Computed values

PtPd2Ni3Si3 (Amm2, #38), [010]–[001] shear strain: +1.12% by r2SCAN+rVV10 => density of states within about 0.2 eV of the Fermi level 0.239 states/eV per atom
PtAgCu2 (Pmm2, #25) by PBEsol => density of states within about 0.2 eV of the Fermi level 0.359 states/eV per atom, mean Fermi velocity 6.655 10⁵ m/s